Calculated properties

Compound	Symmetry	System	Functional	Remark	Result
Ta7Mo	P-1	-	vdW-DF3-opt2	-	density of states N(E) averaged over approximately EF ± 0.4 eV 1.201 states/eV per atom
Au2Nb3	#139	Lu at the Nb position (next to 5 Au and 9 Nb), 1 in 15	HSEsol	-	density of states N(E) averaged over approximately EF ± 0.4 eV 0.513 states/eV per atom
RuTiBa2O6	#139	-	rev-vdW-DF2	-	density of states N(E) averaged over approximately EF ± 0.4 eV 0.314 states/eV per atom; spin polarization near EF -43.98 %; largest local magnetic moment (spin contribution) 1.349 μB
Cu2PS4	#121	Se at the P position, 1 in 8	r2SCAN+D3(BJ)+SOC	-	density of states N(E) averaged over approximately EF ± 0.4 eV 0.683 states/eV per atom
Ni3Pt5Ge7Si	#6	As at the Ge position (site 7 of 7), 1 in 21	r2SCAN+rVV10	-	density of states N(E) averaged over approximately EF ± 0.4 eV 0.305 states/eV per atom
InIr4Sr2Ge3	#115	neutral Ge on the Ir site (site 1 of 3), 30-atom cell	DFT-HSE06	-	density of states N(E) averaged over approximately EF ± 0.4 eV 0.373 states/eV per atom
Cu2PdSe4	#74	neutral Pd vacancy, 28-atom cell	DFT (LDA)	-	density of states N(E) averaged over approximately EF ± 0.4 eV 0.557 states/eV per atom
Ca5Ge3	#140	-	DFT-PBEsol	-	density of states N(E) averaged over approximately EF ± 0.4 eV 0.536 states/eV per atom
1T-titanium diselenide	-	Mn at the Ti position, 1 in 9	DFT-HSE06	-	density of states N(E) averaged over approximately EF ± 0.4 eV 0.156 states/eV per atom; spin polarization near EF 38.84 %; total spin moment per cell 3.1 μB; largest local magnetic moment (spin contribution) 3.666 μB
Pd2RhY3Mg3	#157	neutral Pd vacancy, 27-atom cell	HISS	-	density of states N(E) averaged over approximately EF ± 0.4 eV 0.576 states/eV per atom
B13C2	R-3m	-	DFT (LDA)	-	density of states N(E) averaged over approximately EF ± 0.4 eV 0.223 states/eV per atom
Sc3MgO	#221	-	DFT-r2SCAN	-	density of states N(E) averaged over approximately EF ± 0.4 eV 0.613 states/eV per atom
Ga6Pd4Ca	#187	Ni at the Pd position (9-fold site), 1 in 12	DFT-PBEsol	-	density of states N(E) averaged over approximately EF ± 0.4 eV 0.357 states/eV per atom
Al7Pd2Hf3	#12	neutral Hf vacancy (16-fold site), 36-atom cell	DFT-PBEsol	doubtful: it relaxed to a cell whose proportions differ from the given one's by over 8%	density of states N(E) averaged over approximately EF ± 0.4 eV 0.331 states/eV per atom
Sn3Sc10Sb3	#157	-	r2SCAN+D3(BJ)	-	density of states N(E) averaged over approximately EF ± 0.4 eV 0.739 states/eV per atom
Zn2CoHf6	#189	Nb at the Hf position (13-fold site), 5.56% Nb	BLYP	-	density of states N(E) averaged over approximately EF ± 0.4 eV 1.112 states/eV per atom